At the GGA-PBEsol level, In2Al5P3As4 [No. 160] (-4.5% uniaxial strain along [0001]) (remark: doubtful) shows a static dielectric constant κ of 11.9. At the r2SCAN+SOC level, FrNa2I2Br [No. 8] (remark: doubtful: it includes the strain energy of another functional's geometry) shows a ΔH_f of -1.71 eV atom⁻¹. At the HSE06 hybrid DFT level, CaZn4O5 [No. 139] shows a crystal density of 5.957 g cm⁻³, an average nearest-neighbor distance of 2.073 Å, a lattice parameter a of 3.156 Å, a cell length c of 21.36 Å and a mean bond length between the Ca site and its 6 nearest neighbours of 2.255 Å. According to SevenNet-0 (machine-learned potential), ZrNbN2 [No. 123] (+3.38% shear strain between [110] and [001]) has a strain energy per atom of 1.444 meV/atom and a shear stress σ_s of 1.186 GPa. According to r2SCAN meta-GGA, Fe2CoMn2Ni [No. 99] (on the lattice of Fe2CoPt2Ni) has a total magnetic moment per atom of 2.64 μ_B/atom. According to GGA-PBEsol, KTl2NbSe4 [No. 121] has an electron band mass of 0.91 m_e. At the CHGNet 0.3.0 (machine-learned potential) level, PbSnS2 [No. 166] shows a V/N of 26.1 A^3/atom. At the GGA-PBEsol level, Ba2ZnO2Cl2 [No. 12] shows an electron band mass of 0.44 m_e. At the PET-OMat-S (machine-learned potential) level, Ta5ZrCN2 [P3m1] shows a lowest zone-center optical phonon frequency (negative if imaginary) of 45.20 cm-1. According to GGA-PBEsol, HfZrZnIn [No. 139] (at 15 GPa) has a lowest zone-center optical phonon frequency (negative if imaginary) of 89.58 cm-1. At the rev-vdW-DF2 level, Zr2PdGa [No. 123] (remark: doubtful) shows a Fermi-surface average of v_F of 3.328 10⁵ m/s. At the DFT-LDA level, VZrTa2Ge2 [No. 107] (remark: doubtful: it includes the strain energy of another functional's geometry) shows a ΔH_f of -0.38 eV atom⁻¹. According to PBEsol+D3(BJ), ordered AlSe0.25S0.75 [No. 8] (on the lattice of Ga4SeS3) has a calculated bandgap of 0.76 eV. At the r2SCAN meta-GGA level, Mn2N [P63/mmc] (+3.6% biaxial strain in the (0001) plane, other dimensions held) shows an electronic density of states near the Fermi level (within about 0.2 eV) of 0.856 states/eV per atom, a strain energy per atom of 48.94 meV/atom and an average in-plane stress (σ_xx + σ_yy)/2 (tensile > 0) of 23.35 GPa. According to PBEsol+D3, CsLiHgSe2 [I-4m2] has an electron band mass of 0.13 m_e. According to vdW-DF3-opt2, CsCl-type PdLi [Pm-3m] has a calculated bandgap of 0.00 eV. According to GGA-PBEsol, LiCdIrH6 [No. 216] has a ΔH_f of -0.26 eV atom⁻¹. According to GGA-PBEsol, o-phosphoric anhydride has a ΔH_f of -2.03 eV atom⁻¹. Experiment gives it a formation enthalpy of -3096 kJ/mol for P4O10 (orthorhombic, 298 K). According to evGW0@PBEsol, RbScO2 [P63/mmc] (at 6 GPa) has a calculated minimum direct band gap of 6.381 eV. At the vdW-DF level, MgCd2O3 [No. 156] shows a ΔH_f of -1.73 eV atom⁻¹. According to PET-MAD-S 1.6+D3(BJ) (machine-learned potential), BiRhI6 [No. 5] has a ΔH_f of -0.68 eV atom⁻¹. According to revTPSS, YCo3B2 [P6/mmm] (on the lattice of ScCo3B2) has a calculated bandgap of 0.00 eV. Experimentally, unstrained YCo3B2 (P6/mmm) has a band gap of 0 eV (a metal, no gap). At the HSE06 hybrid DFT level, AgInCl4 [No. 82] (at 3 GPa) shows a lattice parameter a of 5.288 Å, a cell length c of 11.23 Å, a crystal density of 3.855 g cm⁻³ and an average nearest-neighbor distance of 2.394 Å. According to GGA-PBEsol, Cu2MnZrTe4 [No. 42] has a V/N of 28.1 A^3/atom. At the rev-vdW-DF2 level, CaAg4P2 [Cmmm] (at 10 GPa) shows an electronic density of states near the Fermi level (within about 0.2 eV) of 0.240 states/eV per atom. At the PBEsol+D3(BJ) level, H3S2 [No. 1] (at 1.5 GPa) shows a calculated minimum direct band gap of 2.924 eV. At the TM level, Cs2SeI4 [I4/mmm] (-1.5% biaxial strain in the (001) plane) shows a V/N of 49.1 A^3/atom. According to HSE06 hybrid DFT, BaMgZrSe4 [No. 125] (+1.6% biaxial strain in the (001) plane) has a calculated minimum direct band gap of 3.447 eV, a strain energy per atom of 2.504 meV/atom and an average in-plane stress (σ_xx + σ_yy)/2 (tensile > 0) of 0.745 GPa. According to r2SCAN meta-GGA, Nb3Co2Cu [P-3m1] (+2% uniaxial strain along [11-20], other dimensions held) has an average nearest-neighbor distance of 2.553 Å, a shortest Cu–neighbor distance in the first coordination shell of 2.671 Å and a first-shell Cu bond distance (max.) of 2.907 Å. At the PET-OMat-S (machine-learned potential) level, rhombohedral nickel(III) fluoride [No. 167] shows a V/N of 11.7 A^3/atom. At the r2SCAN meta-GGA level, Cd2Zn2SeS3 [No. 5] shows a mean bond length between the Cd site and its 4 nearest neighbours of 2.569 Å. At the r2SCAN+SOC level, ordered Ti5Al0.5Ga0.5 [No. 12] (remark: doubtful: it includes the strain energy of another functional's geometry) shows a ΔH_f of -0.19 eV atom⁻¹.